DFT results

Within r²SCAN, Sr2Au2Bi (space group Cmmm) is found to have a volume of 28.5 Å³ per atom.

BaAuGe3 (space group I4mm) was studied in GGA-PBEsol, where its density of states within about 0.2 eV of the Fermi level equals 0.239 states/eV per atom.